Calculated properties

With HSE06 with spin–orbit coupling, we obtain for holes in 6H-CdI2 (space group P3m1) a Seebeck coefficient α for a doping density of 1e+18/cm³ at 300 K of 523 μV K⁻¹, a Seebeck coefficient α for a doping density of 1e+19/cm³ at 300 K of 332 μV K⁻¹, a Seebeck coefficient α for a doping density of 1e+20/cm³ at 300 K of 187 μV K⁻¹ and a Seebeck coefficient α for a doping density of 1e+21/cm³ at 300 K of 78 μV K⁻¹.
Calculations on Ag2CrF6 (space group P4_2/mnm) with DFT (r2SCAN) yield a spin-wave stiffness coefficient of 330 meV Å² and an exchange stiffness constant of 2.1 pJ/m.
With r2SCAN+rVV10 with HSE06 band edges, we obtain for Fm-3m PbF2(111) on Ibam Ba2ZnAs2(010) (remark: this method missed its lab check) a band offset CBM(PbF2) − CBM(Ba2ZnAs2) of 0.74 eV.
Calculations on a N self-interstitial in chalcopyrite GaAlN2 with r2SCAN with HSE06 band edges (remark: further charges may be stable) yield a transition level ε(3+/2+) measured from the VBM of 0.09 eV.
Calculations on a Si self-interstitial in La4SiO8 (space group Pnma) with r2SCAN with HSE06 band edges (remark: further charges may be stable) yield a ZPL (e⁻ capture at q = +3) of 2.96 eV.
With hybrid DFT (HSE06), we obtain for Ca2CoRuO6 (space group P-1) a calculated electronic band gap of 2.22 eV.
With DFT (r2SCAN), we obtain for amorphous Zr55B20Cu14Si11 (remark: a learned potential made the glass; the density missed its lab check) a mean coordination by solid-angle shells of 11.410 and a mean bond length by solid-angle shells of 2.876 Å.
Calculations on Co3TeO8 (space group C2/m) with r2SCAN+U+rVV10 yield a mean atomic volume of 10.6 A^3/atom.
Calculations on antisite Ba on the Sr sublattice in Ba5SrO6 (space group C2/m) (at the chemical potential limit most favorable to the defect) with r2SCAN with HSE06 band edges (remark: Its formation energy is below zero at every Fermi level, so either the crystal takes up this defect in bulk, or a competing phase that would limit it isn't listed) yield an E_f(q = 0, EF = E_VBM) of -0.11 eV.
With DFT (r2SCAN), we obtain for YCoSi (space group Pnma) an energy above the convex hull of 51 meV/atom.
With r2SCAN with spin–orbit coupling, we obtain for Fe6SiB2 (space group Immm) a magnetocrystalline anisotropy energy per unit volume of 0.50 MJ/m³, a magnetic anisotropy energy (MAE) of 0.046 meV per magnetic atom, a magnetic anisotropy field HK of 0.71 T, a magnetic hardness parameter κ of 0.45 and an upper bound on (BH)_max of 594 kJ/m³.
Calculations on K2Na2IO6 (space group C2/m) with r2SCAN shifted to the HSE06 gap yield a real refractive index (589 nm) of 1.37.
Calculations on Y12Co6Bi (space group Im-3) with DFT (r2SCAN) yield a mean spins by Hirshfeld partitioning (Co) of 0.83 μB.
With r2SCAN with spin–orbit coupling, we obtain for holes in Cs3AlGe2O7 (space group C2/c) (remark: The holes are so heavy that they may hop rather than move in bands, which the calculation assumes) a highest power factor normalised by the relaxation time at 600 K of 3.9 ×10¹⁰ W/(m K² s) and a highest power factor normalised by the relaxation time at 900 K of 3.8 ×10¹⁰ W/(m K² s).
Calculations on Sc6AgC4 (space group Cmcm) with DFT (r2SCAN) yield a mean atomic volume of 15.5 A^3/atom.
Calculations on Y3O2(SeO3)2Cl (space group Pnma) with DFT (r2SCAN) yield a root-mean-square displacement of Y along one axis at 298 K of 0.080 Å, a root-mean-square displacement of Se along one axis at 298 K of 0.088 Å, a root-mean-square displacement of Cl along one axis at 298 K of 0.107 Å and a root-mean-square displacement of O along one axis at 298 K of 0.104 Å.